1. ordered Sn0.5Ge0.5Te in Fd-3m: HSE06@PBE computed band gap 0.47 eV